amorphous Si3N4 with 4.3 NH2 and 4.3 NH per nm², reaction N-H* + MoCp2H2 → N-MoH2(C5H5)* + CpH (MoCp2H2 = bis(cyclopentadienyl)dihydridomolybdenum), 1.16 nm² cell, gas at 10 Pa / transition-state theory on optB88-vdW//r2SCAN+rVV10 (remark: not checked against measurements; its edge-sharing tetrahedra may be unusually reactive; one patch of a glass that a learned potential made; the slab has a lower form) / Arrhenius activation energy of desorption of the gaseous product (250 °C) 1.09 eV / log10 of the rate constant of desorption of the gaseous product in s⁻¹ (250 °C) 8.3
amorphous TiO$_2$ with 4.1 OH/nm², reaction OH* + BuSH → SBu* + H2O (BuSH = butanethiol), 1.46 nm² surface unit cell, gas-phase pressure of 10 Pa / transition-state theory on HSE06-D3(BJ)//r2SCAN+rVV10 (remark: not checked against measurements; one patch of a glass that a learned potential made) / Arrhenius activation energy of desorption of the gaseous product (250 °C) 0.64 eV / log10 of the rate constant of desorption of the gaseous product in s⁻¹ (250 °C) 10.6
amorphous HfO$_2$ with 6.7 OH/nm², reaction Ru(tmm)(CO)3 → Ru(tmm)(CO)2* + CO (Ru(tmm)(CO)3 = tricarbonyl(trimethylenemethane)ruthenium), 1.19 nm² surface unit cell, gas-phase pressure of 10 Pa / transition-state theory on optB88-vdW//r2SCAN+rVV10 (remark: not checked against measurements; one patch of a glass that a learned potential made; with estimated vibrations) / Arrhenius activation energy of desorption of the gaseous product (250 °C) 0.36 eV / log10 of the rate constant of desorption of the gaseous product in s⁻¹ (250 °C) 10.5
amorphous Al$_2$O$_3$ with 7.2 OH/nm², reaction [C2H3O2]* + Mo(cht)(CO)3 → [C2H3O2]Mo(cht)(CO)2* + CO (Mo(cht)(CO)3 = tricarbonyl(cycloheptatriene)molybdenum) at a full inhibitor layer of acetic acid (bound by AcOH + OH* → C2H3O2* + H2O; 5.4 per nm²), less one molecule per cell,, 1.11 nm² surface unit cell, gas-phase pressure of 10 Pa / transition-state theory on optB88-vdW//r2SCAN+rVV10 (remark: not checked against measurements; one patch of a glass that a learned potential made; the reference layer relaxed to a lower form; the slab has a lower form; with estimated vibrations) / Arrhenius activation energy of desorption of the gaseous product (250 °C) 0.28 eV / log10 of the rate constant of desorption of the gaseous product in s⁻¹ (250 °C) 11.7
amorphous SiO$_2$ with 4.1 OH/nm², reaction C2H5O* + H2 → EtOH + H* at a full inhibitor layer of ethanol (bound by EtOH + OH* → C2H5O* + H2O; 3.4 per nm²), 1.45 nm² surface unit cell, gas-phase pressure of 10 Pa / transition-state theory on r2SCAN+rVV10 (remark: this method missed its lab check on layers' densities and losses; one patch of a glass that a learned potential made; the slab has a lower form) / Arrhenius activation energy of desorption of the gaseous product (250 °C) 0.36 eV / log10 of the prefactor of desorption of the gaseous product in s⁻¹ (250 °C) 16.0 / log10 of the rate constant of desorption of the gaseous product in s⁻¹ (250 °C) 12.5
clean (0001) surface of cobalt, reaction [C2H5O]* + MoO2Cl2 → Cl* + [C2H5O]MoO2Cl at a full inhibitor layer of ethanol (bound by EtOH → C2H5O* + ½ H2; 5.4 per nm²), 1.47 nm² surface unit cell, gas-phase pressure of 10 Pa / transition-state theory on rev-vdW-DF2//r2SCAN+rVV10 (remark: not checked against measurements; the separated products may be too high; with estimated vibrations) / Arrhenius activation energy of desorption of the gaseous product (400 °C) 1.09 eV / log10 of the rate constant of desorption of the gaseous product in s⁻¹ (400 °C) 10.3
amorphous Ta$_2$O$_5$ with 4.7 OH/nm², reaction O-H* + Ru(EtCp)2 → O-Ru(EtCp)* + EtCpH (Ru(EtCp)2 = bis(ethylcyclopentadienyl)ruthenium) at a full inhibitor layer of butanethiol (bound by BuSH + OH* → C4H9S* + H2O; 3.1 per nm²), less one molecule per cell,, 1.27 nm² surface unit cell, gas-phase pressure of 10 Pa / transition-state theory on rev-vdW-DF2//r2SCAN+rVV10 (remark: not checked against measurements; one patch of a glass that a learned potential made; the slab has a lower form; with estimated vibrations) / Arrhenius activation energy of desorption of the gaseous product (250 °C) 1.01 eV / log10 of the rate constant of desorption of the gaseous product in s⁻¹ (250 °C) 9.9
clean (111) surface of copper, reaction C6H9* + H2 → hexyne + H* at a full inhibitor layer of 3-hexyne (bound by hexyne → C6H9* + ½ H2; 2.7 per nm²), 1.48 nm² surface unit cell, gas-phase pressure of 10 Pa / transition-state theory on rev-vdW-DF2//r2SCAN+rVV10 (remark: r2SCAN+rVV10 missed its lab check on layers' densities and losses) / Arrhenius activation energy of desorption of the gaseous product (250 °C) 1.25 eV / log10 of the rate constant of desorption of the gaseous product in s⁻¹ (250 °C) 7.1